Calculated properties

HSE06-D3(BJ) gives the band of the bend of SH bonded to Hf (mixed with the torsion of OH bonded to Si; one mode per cell) at the reacting site after the step O-HfBr3* + H2S → O-HfBr2(SH)* + HBr (earlier: HfBr4 binds at O-H and loses Br as HBr) on (101) surface of α-cristobalite SiO₂ with 4.9 Q³ silanols/nm² (1.6 nm² per periodic cell) (remark: such values missed their lab check in r2SCAN+rVV10; the product may have lower forms) a vibrational frequency in the harmonic approximation of 620 cm^-1.